Calculated properties

Crystal	Case	Method	Remark	Mean net atomic charge (Bader) before modification, surface Ru that gains 1 added F neighbours [e]	Average Bader charge on surface Ru atoms with 1 added F, after surface modification [e]	Average backbond length to Al before the modification for surface Ru bound to 1 of the added F (intact backbonds only) [angstrom]	d$_{bb}$(Ru–Al), mean over intact back bonds, after modification, surface Ru bonded to 1 added F [angstrom]
F-covered RuAl(110) at a coverage of 1.0 F atoms/nm², starting from the clean surface	1.00 nm^2 surface supercell	r²SCAN+rVV10	r2SCAN+rVV10's magnetism here may be an artefact	-1.83	-1.52	2.577	2.608